Calculated properties

## SiCl₂F₂ adsorption on Ni-terminated δ-Ni₂Si(100), axes ordered b < a < c
RPBE//rev-vdW-DF2 results
remark: the same calculation in rev-vdW-DF2 missed its lab check
E_ads (negative if bound): 0.12 eV
formation energy (gas-phase reference states: HF, SiH₄, HCl, H₂): -3.57 eV

## tetragonal PbTiO3 (space group P4mm), interstitial H, in the growth that favours it most, with chemical potentials relative to the elements of -0.71 eV for H
r2SCAN with HSE06 band edges results
remark: a lower state may be missing; not checked against measurements
formation energy (charge +1, Fermi level at VBM): -0.57 eV
formation energy (charge -1, Fermi level at VBM): 4.87 eV
E_form (EF at midgap): 0.96 eV

## Ni2Ga3 (space group P-3m1)
r2SCAN + Boltzmann transport results
remark: this method missed its lab check
EMFP at 295 K, ∥ a (ρλ product / phonon-limited resistivity): 19.1 nm
electron mean free path λ along c at 295 K, from the ρλ product and the phonon-limited resistivity: 20.7 nm
a-axis electron mean free path at 295 K (current-weighted average): 20.3 nm
λe along c (current-weighted, T = 295 K): 22.3 nm

## antipolar orthorhombic (Pbca) HfO₂ doped with 6.25 cat.% Si, stress-free, one quasi-random Hf30Si2O64 cell
r2SCAN+rVV10 results
V per cation: 32.48 Å³

## a-InGaZnO (In:Ga:Zn = 4:2:3), In atom (with a share of the trapped electrons; neighbours O at 2.15, 2.19 and 2.35 Å; H at 2.09 Å; nearest metal In at 2.75 Å; 1.44 Å from the defect) at an O vacancy holding one H (charge -1; as H on metal; the missing O was bonded to 3 In; nearest metals In at 1.4 Å, In at 2.1 Å, In at 2.3 Å, Zn at 2.9 Å and Zn at 3.3 Å)
r²SCAN results
remark: not checked against measurements; a learned potential made the glass; it may ionize in a larger cell; metals trap two of the electrons, and in HSE06 such forms are almost never as stable as charge +1; without the cell's charged background, about 0.2 eV higher per unit of positive charge; with the core hole its sign may differ
In 1s binding energy shift without final-state effects, relative to the In average in the defect-free film: 0.46 eV
initial-state ΔBE(In 1s) vs. the same atom without the defect: 0.06 eV

## gas-phase dissociative ionization e⁻ + SiF4(PMe3) → SiF4⁺ + PMe3 + 2 e⁻
PBE0-D3(BJ)//ωB97X-D3(BJ) results
remark: not checked against measurements
thermochemical reaction threshold ΔE(0 K): 15.27 eV

## otherwise hydrogen-terminated Si(110) surface, band of the scissor of AsH2 bonded to Si (one mode per cell) at the reacting site after the step AsH3(g) → AsH2* + H* (at two bonded surface atoms (bare Si and bare Si)), 1.3 nm² cell
PBEsol results
remark: not checked against measurements; the product may have lower forms; rough, from few k-points
IR intensity per cell summed over both in-plane directions: 40 km/mol

## L12 Pt₃Ga, r2SCAN structure
r²SCAN results
remark: the lattice has imaginary phonons at 295 K in one or more functionals
ρ₀λ product (constant mean free path approximation): 11.2 ×10⁻¹⁶ Ω m²

## amorphous InGaZnO4 of low density (5.53 g/cm³), O atom (neighbours In at 2.03 Å (which has 5 O), In at 2.09 Å (6 O), In at 2.16 Å (4 O); 3.35 Å from the defect) at an O vacancy (charge 0; the missing O was bonded to 3 In and 1 Ga; nearest metals In at 1.7 Å, Ga at 1.8 Å, In at 2.4 Å, In at 2.6 Å and Zn at 3.3 Å), 1 eV broadening, energy scale calibrated to ZnO's measured peak
r2SCAN with a full core hole results
remark: not checked against measurements; a learned potential made the glass
O K-edge absorption cross section at the 1st of 2 peaks: 1.19 Mb
σ_abs at O K-edge peak 2 of 2: 0.67 Mb

## polar Pca2₁ Hf₀.₅Zr₀.₅O₂ containing Mn on 3.12% of cation sites together with compensating O-site vacancies on 1.56% of O sites, stress-free, one quasi-random Zr16Hf15MnO63 cell, uniform polarization reversal with oxygen crossing the cation planes, through Pbcm
r2SCAN+rVV10 results
mean anion displacement relative to the cations: 0.695 angstrom
Z* of an anion averaged over its travel: -2.01 e

## CHCCH* dissociation into CHC* and CH* on the N/Ti-terminated TiN(100) surface
harmonic transition-state theory on RPBE//rev-vdW-DF2 results
decadic logarithm of the forward rate coefficient in s⁻¹ at 200 °C: -9.2
decadic logarithm of the forward rate coefficient in s⁻¹ at 300 °C: -5.3
decadic logarithm of the forward rate coefficient in s⁻¹ at 400 °C: -2.5
log10 of the reverse reaction rate per site in s⁻¹ at unit coverages and 300 °C: 4.5

## Ru(0001) (clean surface), reaction [C4H7O2]* + Ru(EtCp)2 → EtCp* + [C4H7O2]Ru(EtCp)* (Ru(EtCp)2 = bis(ethylcyclopentadienyl)ruthenium) at a full inhibitor layer of butanoic acid (bound by nPrCOOH → C4H7O2* + ½ H2; 6.3 per nm²), less one molecule per cell,, 1.57 nm² cell, gas at 10 Pa
transition-state theory on optB88-vdW//r2SCAN+rVV10 results
remark: not checked against measurements; from a constrained structure, not a true saddle; the final products' energy is unknown; with estimated vibrations
log₁₀ of the net reaction rate per surface site (s⁻¹) at 150 °C, side reactions ignored: -84.0
log₁₀ of the net reaction rate per surface site (s⁻¹) at 250 °C, side reactions ignored: -68.3
log₁₀ of the net reaction rate per surface site (s⁻¹) at 350 °C, side reactions ignored: -57.5

## amorphous In-Ga-Zn oxide (In:Ga:Zn = 2:1:2), O atom (bonded to 3 In at 2.04 to 2.11 Å), defect-free, quenched sample 4
LAK on r2SCAN geometries results
remark: such values missed their lab check; a learned potential made the glass
¹⁷O C_Q: 3.14 MHz

## gas-phase dissociative electron attachment e⁻ + AcOEt → OAc⁻ + C2H5, parent molecule: ethyl acetate
ωB97M-V//ωB97X-D3(BJ) results
remark: not checked against measurements
thermochemical reaction threshold ΔE(0 K): 0.60 eV

## gas-phase dissociative ionization e⁻ + SnCp → Sn + Cp⁺ + 2 e⁻
PBE0-D3(BJ)//ωB97X-D3(BJ) results
remark: not checked against measurements; an atom's spin-orbit lowering may be too small
thermochemical reaction threshold ΔE(0 K): 10.64 eV

## monoclinic hafnium oxide (space group P2₁/c, monoclinic), substitutional Se on the O site (SeO), on the O site with 3 Hf neighbours at a mean 2.08 Å, net spin 0 μB at charge 0 and 1 μB at charge -1
HISS results
remark: this method missed its lab check
(-1/0) thermodynamic transition level above the valence band edge: 6.28 eV
(-1/0) thermodynamic transition level below the conduction band edge: 0.30 eV

## gaseous SiMe3(NH2), name: aminotrimethylsilane
ωB97M-V//ωB97X-D3(BJ) results
energy change of the cation on relaxation from the neutral geometry: -0.46 eV

## 4H-silicon carbide, vacant Si lattice site, 4H polytype, hexagonal (h) Si site, charge +2, no free-carrier scattering, 1e20 defects/cm³, averaged over directions
PBEsol (partly with r2SCAN force constants) + T-matrix and Boltzmann transport results
remark: the same calculation in r2SCAN missed its lab check on dopants that give free carriers; the defect's scattering is probably a little low; the change in the bonds probably reaches beyond the atoms calculated; from a small supercell, whose images affect the defect strongly; a lower structure may have been missed; this charge state may not be the stable one; sensitive to a small gap between the defect's levels
lattice thermal conductivity (LTC) at T = 200 K: 190 W/(m·K)
lattice thermal conductivity (LTC) at T = 400 K: 98.7 W/(m·K)
lattice thermal conductivity (LTC) at T = 600 K: 71.9 W/(m·K)

## Al dangling bond bonded to three N, close to the interface of Si₃N₄ on polar Al₀.₂₅Ga₀.₇₅N faces, 0.7 Å into the Al0.25Ga0.75N from interface 1, the metal face, (0001), of Al0.25Ga0.75N against Si3N4, total charge 0, reaction: Al• + H2 → Al-H + H
HSE06 + transition-state theory with a kT/h prefactor results
remark: one path at one site in one model; the H2 is bound to the site; the released atom ends up bonded, not free; not checked against measurements
lg(kf/s⁻¹), ZPE-corrected, at 125 °C: 6.5
lg(kf/s⁻¹), ZPE-corrected, at 400 °C: 9.3
log10 of the backward rate constant in s⁻¹, including ZPE correction, at 125 °C: -1.5
log10 of the backward rate constant in s⁻¹, including ZPE correction, at 400 °C: 4.6

## α-cristobalite SiO₂(101) slab with single (Q3) silanols at a coverage of 4.9 nm⁻², O atom (in C6H15HfO3; bonded to H and Hf; accepting an H bond from O) of the adsorbed product of the step O-Hf(OiPr)3* + H2O → O-Hf(OH)(OiPr)2* + iPrOH (earlier: Hf(OiPr)4 monomer binds at O-H and loses OiPr as iPrOH), coverage 0.61 per nm²
r2SCAN ΔSCF on r2SCAN+rVV10 geometries results
remark: its lab check passed, but had no case like this; the product may have lower forms
O 1s core-electron binding energy (CEBE) from the adsorbate-free substrate's vacuum level on a scale anchored to one measured line: 537.61 eV
O 1s binding energy shift relative to the substrate peak: -0.36 eV
O 1s core-level shift excluding final-state screening, relative to the same line of the substrate: -0.32 eV
O 1s XPS shift due to final-state effects, measured from the substrate's own peak: -0.04 eV

## gaseous GeClBr3, name: tribromochlorogermane
ωB97M-V//ωB97X-D3(BJ) results
contribution of bromine 4p atomic orbitals to the molecular orbital holding the excess electron in the relaxed anion: 54 %
contribution of germanium 4s atomic orbitals to the molecular orbital holding the excess electron in the relaxed anion: 30 %
contribution of germanium 4p atomic orbitals to the molecular orbital holding the excess electron in the relaxed anion: 7 %
contribution of chlorine 3p atomic orbitals to the molecular orbital holding the excess electron in the relaxed anion: 6 %
√⟨r²⟩ of the excess-electron orbital at the anion's equilibrium structure: 2.5 angstrom

## amorphous Ga2O3, reaction Ga-O + H2O → Ga-OH + H-O of one molecule with one Ga-O bond, at one 1.84 Å bond picked as typical, with the attacked Ga bonded to 4 O, and the leaving O to 3 Ga at angles of 114° and 114° to the bond
r2SCAN on r2SCAN+rVV10 geometries results
remark: not checked against measurements; a learned potential made the glass; other bonds change too; the search is unsure in glasses with a metal
reactant complex energy with respect to the isolated molecule and the empty glass: 0.65 eV

## amorphous hydrogenated silicon-rich nitride (SiN:H) with 13 atomic percent hydrogen (simulation cell Si₅₂N₅₆H₁₆), reaction Si-N + NH3 → Si-NH2 + H-N of one molecule with one Si-N bond, at one 1.75 Å bond picked for a low transition state, with the attacked Si bonded to 3 N and 1 Si, and the leaving N to 1 H and 2 Si at angles of 109° and 123° to the bond
transition-state theory on r2SCAN+rVV10 results
remark: not checked against measurements; the glass is a bond-switching model; the attacked bond doesn't fully break; no tunnelling or back reaction
lg A at 900 °C (prefactor A in s⁻¹, incl. ZPVE contribution): 13.6

## the gas-phase reaction BH2(NEtMe) → BH2(NHMe) + C2H4
transition-state theory on PBE0-D3(BJ) results
remark: not checked against measurements
common logarithm of the unimolecular rate coefficient in the high-pressure limit (s⁻¹), 200 °C: -25.6
common logarithm of the unimolecular rate coefficient in the high-pressure limit (s⁻¹), 300 °C: -18.6
common logarithm of the unimolecular rate coefficient in the high-pressure limit (s⁻¹), 400 °C: -13.7